Calculated properties

reaction Al(Me-amd)(CH3)2* → Al(Me-amd)(CH3)* + CH3* on Al-terminated RuAl(100), Me-amd: N,N'-dimethylacetamidinate; harmonic transition-state theory on RPBE//rev-vdW-DF2; 200 °C forward rate constant, log10(k/s⁻¹) 9.8; 300 °C forward rate constant, log10(k/s⁻¹) 11.0; 400 °C forward rate constant, log10(k/s⁻¹) 11.7; log10 of the reverse rate coefficient in s⁻¹ per surface site at 300 °C, for unit coverages of the reacting species 6.9; log₁₀ of the surface reaction probability per collision from the gas phase at 300 °C -12.4
Cl on O's site in amorphous InGaZnO4 (cooled at 270 K/ps), at an O site originally bonded to Ga at 1.84 Å, Zn at 2.05 Å, In at 2.14 Å, Zn at 2.18 Å, Fermi level at the conduction band minimum, against ½Cl2 and ½O2; HISS (remark: a learned potential made the glass; not checked against measurements; one site in one model); charged-state formation energy (q = +1) 3.13 eV; charged-state formation energy (q = -1) 3.33 eV
the gas-phase reaction Mo(NMe2)4 + HF → MoF(NMe2)3 + HNMe2; transition-state theory on PBE0-D3(BJ)//ωB97M-V (remark: not checked against measurements; the saddle lies below the separated products; the reactants first form a complex; a lower saddle may have been missed; the barrier from the reactants' complex may be much higher; at the collision or kT/h limit); log10 of the effective first-order rate constant in s⁻¹ for 100 Pa of coreactant at 200 °C 6.9
clean (111) surface of copper, reaction RuO4 → RuO3* + O* at a full inhibitor layer of butylamine (bound by BuNH2 → C4H10N* + ½ H2; 6.1 per nm²), less one molecule per cell,, 1.48 nm² cell; rev-vdW-DF2//r2SCAN+rVV10 (remark: not checked against measurements); reaction energy to the adsorbed products, relative to the separated reactants -1.94 eV
bare (100) face of TiN, F atom (in C4F6; bonded to C; F-C 1.30 Å; one of 2 alike) of reacted octafluorocyclobutane (split into C4F6 (on Ti) and 2 × F (on Ti)), coverage 0.86 per nm²; PBEsol ΔSCF on r2SCAN+rVV10 geometries (remark: its lab check passed, but had no case like this; other products may be lower; a charge-transfer final state, so the main line may lie higher); F 1s binding energy (referenced to the Fermi level, calibrated to one measured line) 689.08 eV
bare Ir(111) following bromine adsorption, 11.8 × 10¹⁴ cm⁻² Br added, 0.76 nm² cell; r2SCAN+rVV10 (remark: a rebuilt layer, which a real surface needn't reach); ⟨q_Bader⟩, added Br, CN_Ir = 2 -0.22 e; mean Br-Ir bond length for added bromine bonded to 2 Ir 2.541 Å
wurtzite-type Al0.67Sc0.33N with indium substituted on 16.7% of the cation sites, stress-free, one quasi-random Al24Sc16In8N48 cell, single domain; DFT (LDA) (remark: not checked against measurements); e33 piezoelectric coefficient 2.46 C/m2; e31 piezoelectric coefficient -0.74 C/m2; e15 piezoelectric coefficient -0.30 C/m2; effective e31 of a clamped film -2.42 C/m2
an isolated pair of neutral Au and Tl atoms, lowest electronic state found, relative to the separate atoms; scalar-relativistic Hartree-Fock (remark: not checked against measurements; lacks spin-orbit coupling, which matters here); pair potential V(r) at r = 2 Å 4.471 eV; pair potential V(r) at r = 2.2 Å 0.871 eV; pair potential V(r) at r = 2.4 Å -0.605 eV